Simulation summary

r2SCAN gives CsCl-type VFe (110) (remark: on (110), nearest to Fe) an energy of H2O's fragments side by side in r2SCAN of -2.31 eV.
r2SCAN predicts that CoIr (0001) [P6̄m2] (remark: on the Co side of (0001), next to Co) has an energy of H2O's fragments side by side in r2SCAN of -1.59 eV.
r2SCAN gives Ta₂NbPt₃ (100) [Pmma] (remark: on the NbPt side of (100), O next to Nb, H to Pt) an energy of H2O's fragments side by side in r2SCAN of -2.10 eV.
r2SCAN predicts that BaPdIn₂Si (112) [I4mm] (remark: on the Si side of (112), O next to Ba and In, H to Si) has an energy of H2O's fragments side by side in r2SCAN of -1.05 eV.